At the PET-OMat-S (machine-learned potential) level, AlB2PAs2 in Imm2 (ε = +3.6% along [010], all other strain components zero) (remark: without LO-TO splitting) shows a highest zone-center phonon of 629 cm⁻¹.
According to PBEsol, Pd3InSnSe2 in R-3m has a density of states within about 0.2 eV of the Fermi level of 0.607 states/eV per atom, a shear modulus (Hill average) of 20.62 GPa, a Young's modulus (Hill average) of 57.04 GPa, an elastic constant C11 of 99.99 GPa, an elastic constant C12 of 65.63 GPa and an elastic constant C13 of 61.46 GPa.
According to r²SCAN, CaGeO3 perovskite in Pnma ((100)-plane biaxial strain: -0.75%) has a theoretical smallest direct gap of 3.092 eV.
According to r²SCAN, Ag2TiCl6 in R-3 has a hole mass (harmonic mean over directions) of 2.043 m_e.